r²SCAN run on LaScAl2O6 (Imm2) (remark: doubtful: it includes the strain energy of another functional's geometry) finished: E_form = -3.56 eV per atom
vdW-DF-cx run on tetragonal Pt3W (I4/mmm, No. 139) (remark: doubtful: it includes the strain energy of another functional's geometry) finished: E_form = -0.26 eV per atom
r²SCAN run on rhombohedral AlN5Sc4 (R-3m, No. 166) finished: E_form = -2.02 eV per atom
rSCAN run on MgCu4Sn (F-43m) (remark: doubtful: it includes the strain energy of another functional's geometry) finished: E_form = -0.11 eV per atom